* MgCa$_2$Cs$_3$Cl$_9$ (P$\bar{3}$m1): r²SCAN+rVV10 energy above hull (E$_{hull}$) 1 meV atom⁻¹, atomization energy per atom 3.94 eV per atom, crystal density 3.15 g cm⁻³